{"compound": "hydroxylated α-cristobalite SiO2(101) (single silanols, 4.9 OH/nm²)", "system": "band of the rock of CH3 bonded to Si (the highest in wavenumber of 3 such; 3 modes per cell) at the reacting site before the step O-SiMe3* + Al2Me6 → O-Al2Me5* + SiMe4 (earlier: SiMe3(NMe2) binds at O-H and loses NMe2 as HNMe2), cell area 1.6 nm²", "method": "DFT (PBEsol)", "remark": "not checked against measurements", "infrared band strength per cell for out-of-plane polarisation [km/mol]": 32}